Calculated properties

compound	symmetry	theory	shortest Co–Ir distance [Å]	d_NN(Ir–Ir) [Å]	shortest Ni–Ir distance [Å]
orthorhombic Co-Ni-Ir compound CoNiIr4	Cmc2_1, orthorhombic	DFT-r2SCAN	2.61	2.61	2.62